Relaxed structures from a DFT study of Ru at the Σ9 (111)/(-1-15)[1-10] asymmetric tilt grain boundary in fcc Cu

They can include metastable forms and reference structures, such as a clean host or a free molecule. Learned potentials proposed many of the starting structures, and made any amorphous part.

A bicrystal and its third vector (Cu215Ru), relaxed in r2SCAN:
216
Lattice="7.5851 0 0.0002 0 13.1378 -0.0177 0.0005 6.113 25.0635" pbc="T T T"
Cu 1.904 10.542 0.307
Cu 4.432 10.544 0.312
Cu 6.961 10.542 0.307
Cu 0.64 3.888 0.604
Cu 3.168 3.885 0.596
Cu 5.697 3.885 0.596
Cu 0.64 8.391 0.718
Cu 3.169 8.391 0.72
Cu 5.695 8.391 0.72
Cu 1.904 6.107 0.774
Cu 4.432 6.105 0.773
Cu 6.961 6.107 0.774
Cu 0.64 12.733 0.754
Cu 3.168 12.733 0.752
Cu 5.697 12.733 0.752
Cu 1.903 1.776 0.852
Cu 4.433 1.775 0.852
Cu 6.962 1.776 0.852
Cu 0.64 9.892 2.625
Cu 3.168 9.893 2.626
Cu 5.698 9.893 2.626
Cu 0.64 1.071 2.85
Cu 1.906 3.285 2.793
Cu 4.433 3.286 2.79
Cu 6.959 3.285 2.794
Cu 0.64 5.435 2.803
Cu 3.168 5.435 2.8
Cu 5.697 5.435 2.8
Cu 1.905 7.659 2.759
Cu 4.433 7.656 2.762
Cu 6.96 7.659 2.759
Cu 1.904 12.021 2.752
Cu 4.433 12.021 2.753
Cu 6.961 12.021 2.752
Cu 3.169 1.07 2.851
Cu 5.696 1.07 2.851
Cu 1.905 9.145 4.749
Cu 4.433 9.146 4.749
Cu 6.961 9.145 4.749
Cu 0.64 6.933 4.815
Cu 3.167 6.932 4.817
Cu 5.699 6.932 4.817
Cu 0.64 11.31 4.795
Cu 3.168 11.311 4.797
Cu 5.698 11.311 4.797
Cu 0.64 2.553 4.874
Cu 3.17 2.553 4.877
Cu 5.696 2.553 4.877
Cu 1.905 4.731 4.88
Cu 4.433 4.732 4.878
Cu 6.961 4.731 4.88
Cu 1.904 13.496 4.862
Cu 4.433 13.496 4.865
Cu 6.962 13.496 4.862
Cu 0.641 8.41 6.836
Cu 3.168 8.411 6.835
Cu 5.698 8.411 6.835
Cu 1.904 1.83 6.945
Cu 4.433 1.83 6.949
Cu 6.963 1.829 6.945
Cu 1.903 6.211 6.891
Cu 4.433 6.215 6.885
Cu 6.963 6.211 6.891
Cu 1.905 10.586 6.859
Cu 4.433 10.587 6.858
Cu 6.962 10.585 6.859
Cu 0.641 12.788 6.888
Cu 3.167 12.784 6.883
Cu 5.699 12.784 6.883
Cu 0.641 3.998 6.965
Cu 3.169 3.998 6.968
Cu 5.697 3.998 6.968
Cu 0.641 5.491 8.94
Cu 3.174 5.491 8.937
Cu 5.693 5.491 8.937
Cu 1.906 7.702 8.918
Cu 4.434 7.707 8.912
Cu 6.961 7.702 8.918
Cu 0.641 9.844 8.939
Cu 3.169 9.847 8.939
Cu 5.698 9.847 8.939
Cu 1.904 12.064 8.889
Cu 4.434 12.065 8.89
Cu 6.963 12.064 8.889
Cu 0.641 14.267 9.018
Cu 3.17 14.253 8.994
Cu 5.697 14.253 8.994
Cu 4.433 3.246 9.09
Cu 1.909 3.251 9.092
Cu 6.958 3.251 9.092
Cu 0.641 7.022 10.945
Cu 3.172 7.022 10.943
Cu 5.695 7.022 10.943
Cu 0.641 11.341 10.883
Cu 3.172 11.344 10.882
Cu 5.695 11.344 10.882
Cu 4.434 4.748 10.975
Cu 1.922 4.778 10.965
Cu 6.946 4.778 10.965
Cu 1.913 13.51 10.994
Cu 4.434 13.528 10.991
Cu 6.954 13.509 10.994
Cu 1.906 9.235 11.147
Cu 4.434 9.234 11.135
Cu 6.961 9.235 11.147
Ru 0.641 15.746 11.424
Cu 3.186 15.734 11.443
Cu 5.681 15.734 11.443
Cu 0.641 5.487 12.882
Cu 3.171 5.508 12.894
Cu 5.696 5.508 12.894
Cu 1.907 11.811 12.886
Cu 4.434 11.823 12.883
Cu 6.961 11.811 12.886
Cu 1.903 7.681 13.026
Cu 4.434 7.689 13.022
Cu 6.964 7.681 13.026
Cu 1.912 14.313 13.25
Cu 6.956 14.313 13.25
Cu 4.434 14.33 13.25
Cu 0.641 9.809 13.581
Cu 3.171 9.809 13.578
Cu 5.696 9.809 13.578
Cu 1.905 3.561 13.731
Cu 6.963 3.561 13.732
Cu 4.434 3.577 13.754
Cu 0.641 12.696 14.74
Cu 3.172 12.696 14.743
Cu 5.695 12.696 14.743
Cu 1.902 6.051 14.872
Cu 4.434 6.053 14.873
Cu 6.965 6.051 14.872
Cu 1.907 8.45 15.337
Cu 6.96 8.45 15.337
Cu 4.434 8.451 15.337
Cu 0.641 15.087 15.287
Cu 3.172 15.087 15.297
Cu 5.696 15.087 15.297
Cu 1.905 10.844 15.77
Cu 4.434 10.842 15.781
Cu 6.962 10.844 15.77
Cu 0.641 4.282 15.966
Cu 3.167 4.283 15.963
Cu 5.7 4.283 15.963
Cu 1.904 13.385 16.733
Cu 4.434 13.384 16.741
Cu 6.963 13.385 16.734
Cu 0.641 6.824 16.838
Cu 3.171 6.821 16.837
Cu 5.696 6.821 16.837
Cu 0.641 9.227 17.361
Cu 3.168 9.223 17.366
Cu 5.699 9.223 17.366
Cu 1.904 15.779 17.379
Cu 4.434 15.782 17.387
Cu 6.963 15.779 17.379
Cu 0.641 11.601 17.908
Cu 3.168 11.6 17.907
Cu 5.7 11.6 17.907
Cu 1.905 5.063 18.035
Cu 4.434 5.062 18.034
Cu 6.962 5.063 18.035
Cu 0.641 14.107 18.784
Cu 3.168 14.108 18.784
Cu 5.699 14.108 18.784
Cu 1.905 7.558 18.883
Cu 4.434 7.562 18.885
Cu 6.962 7.558 18.883
Cu 1.904 9.933 19.429
Cu 4.433 9.936 19.429
Cu 6.963 9.933 19.429
Cu 0.641 16.527 19.435
Cu 3.167 16.528 19.433
Cu 5.7 16.528 19.433
Cu 1.905 12.333 19.952
Cu 4.433 12.333 19.952
Cu 6.961 12.333 19.952
Cu 0.641 5.785 20.082
Cu 3.17 5.788 20.079
Cu 5.697 5.788 20.079
Cu 1.905 14.89 20.855
Cu 4.434 14.89 20.853
Cu 6.962 14.89 20.855
Cu 0.641 8.316 21.016
Cu 3.17 8.317 21.02
Cu 5.697 8.317 21.02
Cu 0.641 10.706 21.46
Cu 3.168 10.705 21.459
Cu 5.698 10.705 21.459
Cu 1.906 17.222 21.526
Cu 4.433 17.222 21.522
Cu 6.961 17.222 21.526
Cu 0.641 13.103 21.911
Cu 3.169 13.103 21.911
Cu 5.698 13.103 21.911
Cu 1.905 6.477 22.072
Cu 4.433 6.476 22.075
Cu 6.961 6.477 22.072
Cu 0.641 15.608 23.081
Cu 3.17 15.608 23.085
Cu 5.696 15.608 23.085
Cu 1.903 9.353 23.225
Cu 4.433 9.353 23.225
Cu 6.964 9.353 23.225
Cu 0.641 17.994 23.569
Cu 3.169 17.993 23.568
Cu 5.697 17.993 23.568
Cu 0.641 11.48 23.771
Cu 3.168 11.479 23.769
Cu 5.698 11.479 23.769
Cu 0.641 7.35 23.929
Cu 3.169 7.352 23.93
Cu 5.698 7.352 23.93
Cu 1.905 13.657 23.888
Cu 4.433 13.657 23.888
Cu 6.962 13.657 23.888
